We ran HSE06 on NiPdIn<sub>2</sub> [Pmmm] (P4/mmm order) and found that its density of states within about 0.4 eV of the Fermi level is 0.303 states/eV per atom.

We ran r2SCAN on LiTlBr<sub>2</sub>Cl<sub>2</sub> [Cm] (remark: doubtful) and found that its hole mass (harmonic mean over directions) is 1.245 m_e.